First-principles data

(0001) face of beta-Si3N4 bearing 6.0 NH2 and 6.0 NH species per square nanometre, Cl atom (in Cl3Hf; bonded to Hf; accepting an H bond from N; one of 2 alike) of the adsorbed product of the step N-H* + HfCl4 → N-HfCl3* + HCl, surface concentration Γ = 0.67 nm⁻²
functional: r²SCAN on r²SCAN+rVV10 geometries
remark: the product may have lower forms
ground-state Bader charge of Cl: -0.71 e
Cl Bader charge (core-hole state, incl. hole charge): 0.04 e
adsorbate Bader electron gain in the core-hole state (overstates charge transfer): 0.23
spread of initial-state Cl 2p3/2 binding-energy shifts over like sites (maximum minus minimum): 0.21 eV